DFT results

AuK2SbBr6 [No. 1] / r2SCAN+rVV10 / zz component of the Au electric-field-gradient tensor in its principal axis system: -34.9 ×10²¹ V/m² / gold electric field gradient (EFG) asymmetry parameter: 0.23 / Au quadrupolar coupling constant CQ (absolute value): 461 MHz / highest Au NQR frequency: 233 MHz
AuAgSe2 [No. 14] / DFT-r2SCAN / zz component of the Au electric-field-gradient tensor in its principal axis system: 20.7 ×10²¹ V/m² / gold electric field gradient (EFG) asymmetry parameter: 0.46 / Au quadrupolar coupling constant CQ (absolute value): 273 MHz / highest Au NQR frequency: 141 MHz